formula & space group & functional & formation enthalpy [eV per atom] \\
\hline
In2B4As3Sb3 & P3m1 & PET-OMAD-S (machine-learned potential) & 0.29 \\
HfZrMoN$_{2}$ & R3m, rhombohedral & r²SCAN & -1.25 \\